Ba2NiAu6Ge (space group R-3m) / r²SCAN / electrons per atom (filled shells, Ba 5p): 6.0 / band centre from the Fermi level (filled shells, Ba 5p): -14.23 eV / electrons per atom (filled shells, Ni 3d): 9.0 / band centre from the Fermi level (filled shells, Ni 3d): -1.41 eV / electrons per atom (filled shells, Au 5d): 9.8 / band centre from the Fermi level (filled shells, Au 5d): -4.65 eV
(NO)(IF5)(NO3) (space group P-1, triclinic) / r²SCAN+rVV10 / mean Bader charge (N): 0.91 e / mean Bader charge (I): 3.19 e / mean Bader charge (O): -0.45 e / mean Bader charge (F): -0.65 e
Pd8Ge2Te (space group C2/m, monoclinic) / r²SCAN / interband ε2 (0.5 eV): 74 / interband ε2 (0.75 eV): 49 / interband ε2 (1 eV): 29 / interband ε2 (1.25 eV): 24 / interband ε2 (1.5 eV): 21 / interband ε2 (2 eV): 17
Sr2MgAg3Sb4 (space group P-4m2, tetragonal) / r²SCAN+rVV10 / states at Fermi level with spin-orbit coupling: 0.12 per eV per atom
Sr4Ce3PuN8 (space group R-3m, rhombohedral) / r²SCAN / magnetisation: 0.17 T
AgGa5Te8 (space group C2, monoclinic) / r²SCAN+rVV10 / mean electron mass: 0.17 electron masses
SrLaGa (space group Pnma) / r²SCAN / electrons per atom (filled shells, Ga 4p): 2.8 / band centre from the Fermi level (filled shells, Ga 4p): -1.20 eV
TiNbWZn (space group P4mm) / r²SCAN / colour CIELAB (L*): 79 / colour CIELAB (a*): 2 / colour CIELAB (b*): 1 / colour CIELAB (C*): 2